Simulation summary

## LaGa3(BO3)4 in R32
r²SCAN results
magnitude of C_Q(Ga): 4.68 MHz
Ga NQR frequency ν_NQR (highest line): 2.57 MHz

## NaCa2Br5 in Cmcm
r²SCAN+rVV10 results
n-type DOS effective mass: 0.39 m_e
conduction band effective density of states N_c at 300 K: 6e+18 cm⁻³
energy difference between the first and second conduction bands: 0.34 eV
valence-band hole effective mass: 1.4 m_e
hole DOS mass m_dh: 3.7 m_e
N_v at 300 K: 1.8e+20 cm⁻³

## La3Mg2Ag3In in Amm2
r²SCAN results
bare plasma frequency ω_pl: 2.95 eV
root-mean-square Fermi velocity: 3.06 ×10⁵ m/s
product of electrical resistivity ρ and carrier mean free path λ: 18.5 ×10⁻¹⁶ Ω m²
smallest principal plasma frequency: 2.35 eV
maximum Drude plasma frequency: 3.87 eV
ρ_0λ along the best axis: 11.4 ×10⁻¹⁶ Ω m²

## Mg6Ag5Sn in Immm
r²SCAN results
optical reflectivity R at 450 nm: 80 %
optical reflectivity R at 550 nm: 80 %
optical reflectivity R at 633 nm: 78 %
optical reflectivity R at 650 nm: 77 %

## C37H28O4 in I-4
HSE06 results
computed bandgap: 4.29 eV

## Rb2K2SI2 in I4/mmm
r²SCAN+rVV10 results
mean atomic volume: 45.6 Å^3/atom

## Cs2Pb(NO3)2Cl2 in I4_1/amd
r²SCAN results
average atomic basin volume of cesium from Bader analysis: 37.6 Å3
average atomic basin volume of lead from Bader analysis: 22.0 Å3
average atomic basin volume of nitrogen from Bader analysis: 5.4 Å3
average atomic basin volume of chlorine from Bader analysis: 32.6 Å3
average atomic basin volume of oxygen from Bader analysis: 15.8 Å3

## anti-CdCl2-type cesium monoxide
r²SCAN+rVV10 results
zz component of the Cs electric-field-gradient tensor in its principal axis system: 5.26 ×10²¹ V/m²
Cs-site field-gradient asymmetry parameter: 0.00
magnitude of C_Q(Cs): 0.436 MHz
Cs NQR frequency ν_NQR (highest line): 0.093 MHz
zz component of the O electric-field-gradient tensor in its principal axis system: 0.25 ×10²¹ V/m²
O-site field-gradient asymmetry parameter: 0.00

## α-NaTiO(PO4)
r²SCAN shifted to the HSE06 gap results
n(589 nm) for E ⊥ bc: 1.82
RI at 589 nm (along b): 1.84
n_c(589 nm): 2.07

## cubic CsGeBr3 in Pm-3m
r²SCAN+rVV10 results
computed lowest direct bandgap: 0.55 eV

## YPd in Pnma
r²SCAN results
product of resistivity and electron mean free path along the least favourable axis: 22.3 ×10⁻¹⁶ Ω m²

## CaNb4O6 in P4/mmm
r²SCAN results
elastic shear modulus: 98.9 GPa
modulus of elasticity in tension: 255 GPa
Poisson's ratio (μ): 0.29
density ρ: 6.07 g/cc
B: 198 GPa
universal elastic anisotropy (A_U): 1.2

## CdZnO2 in P2_1
r²SCAN results
mean net atomic charge of Cd from Bader analysis: 1.24 e
mean net atomic charge of Zn from Bader analysis: 1.25 e
mean net atomic charge of O from Bader analysis: -1.25 e

## Zr3Ru2Zn in P4/mmm
r²SCAN results
reflection dip wavelength λ_dip: 400 nm
minimum reflectance of the dip: 45 %

## Sr2Te3O8 in C2/c
r²SCAN results
average atomic basin volume of strontium from Bader analysis: 17.8 Å3
average atomic basin volume of tellurium from Bader analysis: 22.9 Å3
average atomic basin volume of oxygen from Bader analysis: 18.1 Å3

## EuAcPd4 in F-43m
r²SCAN results
mean atomic volume: 20.4 Å^3/atom